First-principles data

- GdPd2Ge2 (#69): SevenNet-0 (machine-learned potential) V/N 18.9 Å³ per atom
- Na2MnH6 (#225): PBEsol+DMFT largest long-lived d-shell local moment in the paramagnetic state 3.238 Bohr magnetons, largest instantaneous d-shell magnetic moment 3.395 Bohr magnetons
- ZnMoN2 (P63mc), (11-20) surface, 5.8 Å film: r2SCAN+SOC surface energy γ 2.63 J/m²
- Ag4Zn (#12), indium substituting for zinc, 1 in every 7 substituted: r²SCAN near-Fermi-level density of states (DOS, window half-width ≈ 0.4 eV) 0.252 states/eV per atom
- Mg4PdZn2, (0001)-oriented slab, ≈7-Å-thick layer with the outermost Mg substituted by In, indices in the ordered crystal's lattice basis: HSE06 (remark: doubtful) near-Fermi-level density of states (DOS, window half-width ≈ 0.2 eV) 0.406 states/eV per atom
- Hf2NbTe6 (#12), two-dimensional structure, 1-layer slab: r2SCAN+D3(BJ) cleavage energy E_cl 0.36 J/m²
- Hf2Cr3Ir (#194): HSE06 near-Fermi-level density of states (DOS, window half-width ≈ 0.4 eV) 0.666 states/eV per atom, Voigt–Reuss–Hill shear modulus 57.05 GPa, Hill-averaged Young's modulus 157.6 GPa, second-order elastic constant C11 292.7 GPa, second-order elastic constant C12 223.5 GPa, second-order elastic constant C13 154.2 GPa
- Y8C4Bi (#12), neutral yttrium vacancy (site 4 of 4), vs. pure elements, 26 atoms/cell: LDA (remark: doubtful: it includes the strain energy of another functional's geometry) formation energy 3.51 eV
- SrHOCl(11-20) surface (#186), t_film = 8.2 Å: AM05 ionisation energy 5.56 eV
- A15 Ti3Ir, aluminum substituting for titanium, 1 in every 24 substituted: r²SCAN a-axis length 4.991 Å, avg. dopant–NN distance (14 neighbors) 2.887 Å, volume change per atom -0.338 %
- FrK2F3 (#164): HSE06 calculated widest gap in the density of states around E_F 7.065 eV, calculated HOMO-LUMO energy gap ΔE_HL 7.065 eV
- La3Pd3Ge (Imm2), (010) surface, 10.8 Å film: r²SCAN average nearest-neighbour interatomic distance 2.764 Å, film thickness t from the outermost nuclear positions 8.984 Å, shortest nearest-neighbor distance 2.473 Å
- In4N2PAs (#156), tellurium substituting for phosphorus, 1 in every 4 substituted: HISS near-Fermi-level density of states (DOS, window half-width ≈ 0.4 eV) 0.051 states/eV per atom
- TiW2NbO8(010) surface (#44), t_film = 10.3 Å: PBEsol WF 4.52 eV
- Pd7Au6Sn3 (#123), neutral tin vacancy (next to 12 Pd), vs. pure elements, 32 atoms/cell: HSE06 (remark: doubtful: it includes the strain energy of another functional's geometry) formation energy 3.06 eV
- Mg2GaPN4 (#31): LDA (remark: doubtful) harmonic mean of the directional hole effective masses 1.492 m_0
- MgRh2, (10-10)-oriented slab, roughly 13 Å in thickness, outermost Mg sites occupied by In: r²SCAN WF 4.52 eV
- SrHgO2, (11-20) film, about 12 Å thick, with Cd for the outermost Hg: PBEsol E_vac − E_CBM 2.42 eV
- Zn2OSe(110) surface (#122), t_film = 5.4 Å: HSE06 ionisation energy 6.36 eV
- CaLaZnIn (#216): r²SCAN V/N 27.9 Å³ per atom
- vanadium disilicide (#139), lead substituting for silicon, 1 in every 18 substituted: PBEsol near-Fermi-level density of states (DOS, window half-width ≈ 0.4 eV) 0.447 states/eV per atom
- MgHfZr6 (#123): PBEsol near-Fermi-level density of states (DOS, window half-width ≈ 0.4 eV) 1.188 states/eV per atom
- InAl2NAs2, (11-20) film, about 8 Å thick (on the ordered crystal's own axes), with P for the outermost As: HSE06 (remark: doubtful: the k-points may have missed a band edge, or a crossing of bands) ionisation energy 5.83 eV
- VFe2Pt2(110) surface (#12), t_film = 9.5 Å: PBEsol+DMFT largest long-lived d-shell local moment in the paramagnetic state 2.554 Bohr magnetons, largest instantaneous d-shell magnetic moment 2.780 Bohr magnetons
- Ga2Al4As5Sb (#8), germanium substituting for arsenic (site 2 of 5), 1 in every 15 substituted: PBEsol substitutional energy 1.44 eV
- Na3Ba3AsSb2, (10-10)-oriented slab, ~7 Å thick, indexed on the ordered crystal's axes: HSE06 calculated bandgap 0.72 eV
- BaPd2Au4 (#139), neutral gold vacancy, vs. pure elements, 28 atoms/cell: r²SCAN formation energy 0.75 eV
- RhZnSn (#216), aluminum substituting for zinc, 1 in every 8 substituted: r2SCAN+rVV10 near-Fermi-level density of states (DOS, window half-width ≈ 0.4 eV) 0.435 states/eV per atom
- Y2Pt3CuGe4 (#21), nickel substituting for platinum (4-fold site), 1 in every 9 substituted: r²SCAN substitutional energy 0.70 eV
- In3GaAsSb3 (R3m): SevenNet-l3i5 (machine-learned potential) Voigt–Reuss–Hill shear modulus 15.01 GPa, Hill-averaged Young's modulus 39.64 GPa, second-order elastic constant C11 59.70 GPa, second-order elastic constant C12 27.89 GPa, second-order elastic constant C13 24.05 GPa, second-order elastic constant C33 59.31 GPa
- YScAsSe (#160), neutral yttrium vacancy, vs. pure elements, 52 atoms/cell: PET-OMat-S (machine-learned potential) formation energy 2.49 eV
- Ga2TeSe (#62), two-dimensional structure, 1-layer slab: rVV10 effective mass of electrons 0.14 m_0